Task: estimate the r2SCAN result for Ag5Zn3 in Cmmm.
Answer: volume 16.1 Å³ per atom

Q: What does GW (G0W0@HSE06) give for Al3Ga4NP6 in R3m?
A: The calculated band gap is 1.54 eV.

Task: estimate the HSE06 result for Co8MoNb2Ta in P3m1 (at p = 5 GPa).
Answer: density of states within about 0.4 eV of the Fermi level 0.498 states/eV per atom, spin polarisation near the Fermi level -6.77 % and largest spin moment on one atom 2.192 μB

Task: estimate the r2SCAN result for C2Mo2V in R-3m.
Answer: volume 11.0 Å³ per atom